Calculated properties

Compound  Symmetry  Case  Functional  Result
lutetium tantalate  P2/c  under uniaxial strain of -1.5% in the [100] direction  PBE  theoretical band gap 4.4 eV
CuTe₂I  -  sheet  PBEsol  ionization energy 5.1 eV